First-principles data

compound; space group; method; remark; highest-frequency Γ mode without LO–TO splitting [1/cm]
NaC3H2O3N3·H2O; P-1; r²SCAN+rVV10; without LO-TO splitting; 3556
Pd2O2F3; C2/c; DFT-r2SCAN; without LO-TO splitting; 634
CuSO4·H2O; P-1; DFT-r2SCAN; without LO-TO splitting; 3454
half-Heusler ZrRhSb; -; DFT-r2SCAN; without LO-TO splitting; 207